Within r²SCAN, wurtzite Ga0.75Sc0.25N containing 4.17 at.% lutetium relative to total cations (0 GPa, one Ga34Sc12Lu2N48 quasirandom supercell, lowest of the unconstrained ferroelectric switching paths found, 48 formula units) (remark: not checked against measurements) is found to have a switching barrier of 83.8 meV per formula unit.

wurtzite Al0.75Sc0.25N containing 16.7 at.% lanthanum relative to total cations (film orientation (0001), biaxial strain 0%, one Al28Sc12La8N48 SQS, switching path: uniform, via layered hexagonal) was studied in GGA-PBEsol (remark: not checked against measurements), where its switching barrier equals 270.0 meV per formula unit, its energy of the reversed state relative to the start, with the dopants left in place equals -6.5 meV per formula unit and its spontaneous polarization (half the charge switched along c) equals 102.4 μC/cm².

Zn and Si co-doped wurtzite AlN (4.17% and 4.17% of cation sites, respectively) (0 GPa, one Al44Zn2Si2N48 quasirandom supercell, lowest of the unconstrained ferroelectric switching paths found, 48 formula units) was studied in r²SCAN (remark: not checked against measurements), where its switching barrier equals 88.6 meV per formula unit.

Within r²SCAN, scandium-doped Hf0.5Zr0.5O2 in the polar Pca2_1 phase, Sc on 6.25% of cation sites with compensating V_O on 1.56% of O sites ((111) film under +2% biaxial strain, one quasirandom Hf15Zr15Sc2O63 supercell, lowest of the unconstrained polarization-reversal paths found, 32 f.u. reversed) (remark: not checked against measurements; the path passes a structure below both polar states) is found to have a switching barrier of 21.8 meV per formula unit.

bismuth-doped ZrO2 in the polar Pca2_1 phase, Bi on 6.25% of cation sites with compensating V_O on 1.56% of O sites (zero stress, single Zr30Bi2O63 SQS cell, homogeneous polarization switching with polar and spacer layers interchanged) was studied in DFT-LDA (remark: not checked against measurements), where its switching barrier equals 35.3 meV per formula unit, its energy of the reversed state relative to the start, with the dopants left in place equals 26.0 meV per formula unit and its spontaneous polarization (half the charge switched along c) equals 49.2 μC/cm².

Within r2SCAN+rVV10, wurtzite ZnO containing 41.7 at.% beryllium relative to total cations (0 GPa, one Zn28Be20O48 quasirandom supercell, lowest of the unconstrained ferroelectric switching paths found, 48 formula units) (remark: not checked against measurements) is found to have a switching barrier of 53.4 meV per formula unit.

Within r²SCAN, wurtzite GaN containing 8.33 at.% boron relative to total cations (film orientation (0001), biaxial strain -1%, one Ga44B4N48 SQS, switching path: uniform, via layered hexagonal) (remark: not checked against measurements) is found to have a switching barrier of 502.7 meV per formula unit and an energy of the reversed state relative to the start, with the dopants left in place of -0.1 meV per formula unit.

Within GGA-PBEsol, lead-doped Hf0.5Zr0.5O2 in the polar Pca2_1 phase, Pb on 6.25% of cation sites with compensating V_O on 3.12% of O sites (zero external stress, single Hf15Zr15Pb2O62 SQS cell, concerted ferroelectric switching by O migration across the cation layers via Pbcm) (remark: not checked against measurements) is found to have a switching barrier of 131.7 meV per formula unit, an energy of the reversed state relative to the start, with the dopants left in place of 1.1 meV per formula unit and a spontaneous polarization (half the charge switched along c) of 63.4 μC/cm².

Within HSE06 on r2SCAN+rVV10 geometries, wurtzite Al0.83Sc0.17N containing 2.08 at.% lutetium relative to total cations (0 GPa, one Al39Sc8LuN48 quasirandom supercell, lowest of the unconstrained ferroelectric switching paths found, 48 formula units) (remark: not checked against measurements) is found to have a switching barrier of 75.0 meV per formula unit.

Within HSE06 on r2SCAN+rVV10 geometries, polar orthorhombic (Pca21) HfO2 with Ba on 3.12% of the cation sites and compensating vacancies on 1.56% of the O sites ((001) film at -3% biaxial strain, one quasi-random Hf31BaO63 cell, lowest unconstrained path found for polarization reversal in 32 formula units) (remark: not checked against measurements; the path passes a structure below both polar states) is found to have a switching barrier of 31.6 meV per formula unit.

polar orthorhombic Hf0.5Zr0.5O2 containing Si on 6.25% of cation sites and uncompensated V_O on 3.12% of O sites (zero external stress, single Hf15Zr15Si2O62 SQS cell, concerted ferroelectric switching via tetragonal geometry) was studied in GGA-PBEsol (remark: not checked against measurements; the polar phase is strongly distorted), where its switching barrier equals 53.2 meV per formula unit, its energy of the reversed state relative to the start, with the dopants left in place equals 53.1 meV per formula unit and its spontaneous polarization (half the charge switched along c) equals 40.6 μC/cm².

Within HSE06 on r2SCAN+rVV10 geometries, wurtzite GaN containing 25 at.% scandium relative to total cations ((0001) film under +3% biaxial strain, one quasirandom Ga36Sc12N48 supercell, lowest of the unconstrained polarization-reversal paths found, 48 f.u. reversed) (remark: not checked against measurements) is found to have a switching barrier of 72.0 meV per formula unit.

polar orthorhombic ZrO2 containing Si on 3.12% of cation sites and uncompensated V_O on 3.12% of O sites (zero external stress, single Zr31SiO62 SQS cell, concerted ferroelectric switching by O migration across the cation layers via Pbcm) was studied in HSE06 on r2SCAN+rVV10 geometries (remark: not checked against measurements), where its switching barrier equals 161.5 meV per formula unit.

magnesium-doped ZrO2 in the polar Pca2_1 phase, Mg on 3.12% of cation sites with compensating V_O on 1.56% of O sites ((111) epitaxial film, biaxial strain of -1%, alloy modelled by one Zr31MgO63 SQS, spatially uniform switching where the spacer layers turn polar and the polar layers turn into spacers) was studied in GGA-PBEsol (remark: not checked against measurements), where its switching barrier equals 41.8 meV per formula unit, its energy of the reversed state relative to the start, with the dopants left in place equals 23.4 meV per formula unit and its spontaneous polarization (half the charge switched along c) equals 51.9 μC/cm².

Within DFT-LDA, wurtzite Zn0.67Mg0.33O with Ge on 2.08% of the cation sites and compensating vacancies on 2.08% of the cation sites (stress-free, one quasi-random Zn30Mg16GeO48 cell, lowest unconstrained path found for polarization reversal in 48 formula units) (remark: not checked against measurements) is found to have a switching barrier of 35.2 meV per formula unit.

Within r2SCAN+rVV10, In,Ta-codoped polar orthorhombic Hf0.5Zr0.5O2 (Pca2₁) with 3.12% In and 3.12% Ta on the cation sites (0 GPa, one Hf15Zr15InTaO64 quasirandom supercell, lowest of the unconstrained ferroelectric switching paths found, 32 formula units) (remark: not checked against measurements) is found to have a switching barrier of 56.7 meV per formula unit.